Calculated properties

| formula | theory | remark | result |
|---|---|---|---|
| In2Se3-tet on GeSe | r2SCAN+rVV10 with HSE06 band edges | this method failed a lab check: barrier for holes | band offset VBM(GeSe) − VBM(In₂Se₃-tet) 0.512 eV |
| vertical InSe/HfNBr heterostructure of monolayers | r2SCAN+rVV10 with HSE06 band edges | this method failed a lab check: barrier for holes | band offset VBM(HfNBr) − VBM(InSe) -0.554 eV |
| vertical MoSi₂N₄/PtTe₂ heterostructure of monolayers | r2SCAN+rVV10 with HSE06 band edges | this method failed a lab check: barrier for holes | band offset VBM(PtTe₂) − VBM(MoSi₂N₄) 1.503 eV |
| vertical WTeSe/PtSTe heterostructure of monolayers | r2SCAN+rVV10 with HSE06 band edges | this method failed a lab check: barrier for holes | band offset VBM(PtSTe) − VBM(WTeSe) 0.371 eV |
| vertical HfSeS/InSe heterostructure of monolayers | r2SCAN+rVV10 with HSE06 band edges | this method failed a lab check: barrier for holes | band offset VBM(InSe) − VBM(HfSeS) -0.344 eV |
| vertical PtSSe/PtTeS heterostructure of monolayers | r2SCAN+rVV10 with HSE06 band edges | this method failed a lab check: barrier for holes | band offset VBM(PtTeS) − VBM(PtSSe) -0.261 eV |
| vertical In2Se3-tet/ZrSeS heterostructure of monolayers | r2SCAN+rVV10 with HSE06 band edges | this method failed a lab check: barrier for holes | band offset VBM(ZrSeS) − VBM(In₂Se₃-tet) -0.681 eV |
| vertical PtTeS/WTeS heterostructure of monolayers | r2SCAN+rVV10 with HSE06 band edges | this method failed a lab check: barrier for holes | band offset VBM(WTeS) − VBM(PtTeS) 0.348 eV |
| vertical HfNBr/SnS heterostructure of monolayers | r2SCAN+rVV10 with HSE06 band edges | this method failed a lab check: barrier for holes | band offset VBM(SnS) − VBM(HfNBr) 1.954 eV |
| vertical CdI₂/PtSe₂ heterostructure of monolayers | r2SCAN+rVV10 with HSE06 band edges | this method failed a lab check: barrier for holes | band offset VBM(PtSe₂) − VBM(CdI₂) 0.860 eV |
| vertical HfSSe/MoTe₂ heterostructure of monolayers | r2SCAN+rVV10 with HSE06 band edges | this method failed a lab check: barrier for holes | band offset VBM(MoTe₂) − VBM(HfSSe) 1.028 eV |
| vertical PtSeTe/WSi₂N₄ heterostructure of monolayers | r2SCAN+rVV10 with HSE06 band edges | this method failed a lab check: barrier for holes | band offset VBM(WSi₂N₄) − VBM(PtSeTe) -0.938 eV |
| vertical TeO₂/MoTe₂ heterostructure of monolayers | r2SCAN+rVV10 with HSE06 band edges | this method failed a lab check: barrier for holes | band offset VBM(MoTe₂) − VBM(TeO₂) 1.568 eV |
| vertical SnS₂/PbI₂ heterostructure of monolayers | r2SCAN+rVV10 with HSE06 band edges | this method failed a lab check: barrier for holes | band offset VBM(PbI₂) − VBM(SnS₂) 0.582 eV |
| vertical WTeS/MgPSe₃ heterostructure of monolayers | r2SCAN+rVV10 with HSE06 band edges | this method failed a lab check: barrier for holes | band offset VBM(MgPSe₃) − VBM(WTeS) -0.576 eV |
| vertical HfNI/ZrNBr heterostructure of monolayers | r2SCAN+rVV10 with HSE06 band edges | this method failed a lab check: barrier for holes | band offset VBM(ZrNBr) − VBM(HfNI) -1.801 eV |
| vertical Mo₀.₅W₀.₅Te₂/HfSeS heterostructure of monolayers | r2SCAN+rVV10 with HSE06 band edges | this method failed a lab check: barrier for holes | band offset VBM(HfSeS) − VBM(Mo₀.₅W₀.₅Te₂) -1.141 eV |
| TeO2 on BiITe | r2SCAN+rVV10 with HSE06 band edges | this method failed a lab check: barrier for holes | band offset VBM(BiITe) − VBM(TeO₂) 0.840 eV |
| GaSe on HfNBr | r2SCAN+rVV10 with HSE06 band edges | this method failed a lab check: barrier for holes | band offset VBM(HfNBr) − VBM(GaSe) -0.660 eV |
| vertical GeH/PtTeSe heterostructure of monolayers | r2SCAN+rVV10 with HSE06 band edges | this method failed a lab check: barrier for holes | band offset VBM(PtTeSe) − VBM(GeH) -0.527 eV |
| vertical SnSe₂/MoS₂ heterostructure of monolayers | r2SCAN+rVV10 with HSE06 band edges | this method failed a lab check: barrier for holes | band offset VBM(MoS₂) − VBM(SnSe₂) 0.271 eV |
| vertical MoTeSe/SnS₂ heterostructure of monolayers | r2SCAN+rVV10 with HSE06 band edges | this method failed a lab check: barrier for holes | band offset VBM(SnS₂) − VBM(MoTeSe) -1.592 eV |
| vertical WSeS/phosphorene heterostructure of monolayers | r2SCAN+rVV10 with HSE06 band edges | this method failed a lab check: barrier for holes | band offset VBM(phosphorene) − VBM(WSeS) 0.524 eV |
| Mo0.25W0.75Se2 on WTeS | r2SCAN+rVV10 with HSE06 band edges | this method failed a lab check: barrier for holes | band offset VBM(WTeS) − VBM(Mo₀.₂₅W₀.₇₅Se₂) -0.672 eV |